Hg2Zn5Cd3S2Te8 (P1) by r²SCAN -> mean bond length at the Cd site for 4-fold coordination 2.763 angstrom
Mg4Mn3CdS4Te4 (Cm) by HSE06 -> mean bond length at the Cd site for 4-fold coordination 2.706 angstrom, mean bond length at the Mn site for 4-fold coordination 2.632 angstrom
Cd6S2SeTe3 (Cm) by HSE06 -> mean bond length at the Cd site for 4-fold coordination 2.718 angstrom
Mg2CdSe3 (C2/m) by r²SCAN -> mean bond length at the Cd site for 4-fold coordination 2.805 angstrom, mean bond length at the Mg site for 4-fold coordination 2.756 angstrom
CdHgZn8Se6Te4 (C2) by HSE06 -> mean bond length at the Cd site for 4-fold coordination 2.721 angstrom, mean bond length at the Hg site for 4-fold coordination 2.733 angstrom